First-principles data

Ta in Im-3m, randomly placed interstitial N atoms, 12.0 per 100 lattice sites | r2SCAN on PBEsol geometries | rough proportion of the projected density of states (PDOS) at the Fermi energy due to tantalum: 100 % | rough proportion of the projected density of states (PDOS) at the Fermi energy due to nitrogen: 0.0 %